{"compound": "Sn in fcc Ir (at the Σ3 (112)[1-10] STGB)", "system": "substitutional solute on the Ir site, 2.76 atoms nm⁻²", "method": "PBEsol + SOC + Landauer transport", "remark": "the same calculation in r2SCAN missed its lab check on pure metals' clean boundaries; may not be converged", "ΔRA relative to the clean boundary [fΩ m²]": 0.135, "AR [fΩ m²]": 0.737, "mean reflection coefficient for electrons [%]": 58.4, "area-normalized Landauer conductance [×10¹⁵ S/m²]": 0.7919}
{"compound": "grain-boundary Co in fcc Cu (Σ13 symmetric tilt, plane (510), axis [001])", "system": "substitutional solute on the Cu site, 1.02 atoms nm⁻²", "method": "r²SCAN + Landauer transport", "remark": "this method missed its lab check on pure metals' clean boundaries; the functionals differ widely on the added resistance; what a magnetic solute adds depends strongly on the functional; may not be converged", "ΔRA relative to the clean boundary [fΩ m²]": 0.006, "AR [fΩ m²]": 0.118, "mean reflection coefficient for electrons [%]": 11.8, "area-normalized Landauer conductance [×10¹⁵ S/m²]": 0.9962}